{"formula": "tetragonal Ti4RhCu3", "sg": "P4mm", "xc": "HSE06", "density of states within about 0.2 eV of the Fermi energy [states/eV per atom]": 0.477}
{"formula": "orthorhombic Zr3NbN4", "sg": "Pmm2", "xc": "mBEEF", "density of states within about 0.2 eV of the Fermi energy [states/eV per atom]": 0.378}
{"formula": "tetragonal ZrNi2P2", "sg": "I4/mmm", "xc": "SCAN", "density of states within about 0.2 eV of the Fermi energy [states/eV per atom]": 0.344}
{"formula": "ZrNbMn2", "sg": "P4/mmm", "xc": "r2SCAN+SOC", "density of states within about 0.2 eV of the Fermi energy [states/eV per atom]": 0.626, "maximum local spin moment [Bohr magnetons]": 0.660, "largest single-atom μ_orb (magnitude) [Bohr magnetons]": 0.013}
{"formula": "Mn2CoGe", "sg": "F-43m", "xc": "MS-PBEl", "density of states within about 0.2 eV of the Fermi energy [states/eV per atom]": 1.074, "average Fermi velocity [10⁵ m/s]": 2.535, "spin polarization P close to the Fermi level [%]": -55.42, "maximum local spin moment [Bohr magnetons]": 3.382}
{"formula": "trigonal SbB3P2As2", "sg": "P3m1", "case": "in the AlB3P2As2 lattice", "xc": "LDA", "density of states within about 0.2 eV of the Fermi energy [states/eV per atom]": 0.333}
{"formula": "tetragonal LiNi2P2", "sg": "I4/mmm", "case": "(001) biaxial strain, ε = +4.5%", "xc": "SG4", "density of states within about 0.2 eV of the Fermi energy [states/eV per atom]": 0.502, "E_strained − E_unstrained [meV/atom]": 28.71, "direction-averaged in-plane stress σ_ip (positive for tension) [GPa]": 7.757}
{"formula": "TiNiP", "sg": "P63/mmc", "xc": "PBEsol", "density of states within about 0.2 eV of the Fermi energy [states/eV per atom]": 0.717, "Hill-averaged shear modulus G_H [GPa]": 82.84, "aggregate Young's modulus Y (VRH) [GPa]": 216.1, "elastic tensor component C11 [GPa]": 357.7, "elastic tensor component C12 [GPa]": 195.8, "elastic tensor component C13 [GPa]": 114.8}
{"formula": "Ni2InSb", "sg": "P-6m2", "xc": "HSE06", "density of states within about 0.2 eV of the Fermi energy [states/eV per atom]": 0.389, "average Fermi velocity [10⁵ m/s]": 8.665}
{"formula": "trigonal BaSrZn2SiGa", "sg": "P3m1", "xc": "PBEsol", "remark": "doubtful: the average over energy may be far from the value at the Fermi level itself, and can even change the other way", "density of states within about 0.2 eV of the Fermi energy [states/eV per atom]": 0.600}
{"formula": "tetragonal MoMn2Pt", "sg": "P4/mmm", "case": "in the CrMn2Pt lattice", "xc": "TM", "remark": "doubtful", "density of states within about 0.2 eV of the Fermi energy [states/eV per atom]": 0.806, "average Fermi velocity [10⁵ m/s]": 3.008, "spin polarization P close to the Fermi level [%]": -51.80, "maximum local spin moment [Bohr magnetons]": 2.473}
{"formula": "VIr3", "sg": "P63/mmc", "xc": "PBEsol", "density of states within about 0.2 eV of the Fermi energy [states/eV per atom]": 0.397}